First-principles data

DD-r2SCANH predicts that a zinc dopant on a vanadium site in MgVO₃ (Cmcm) (12.5% Zn substitution) (remark: doubtful) has a computed largest gap near EF of 2.451 eV.
r2SCAN+rVV10 predicts that Co₃Si (Pmmn) has a mean atomic volume of 10.5 A^3/atom.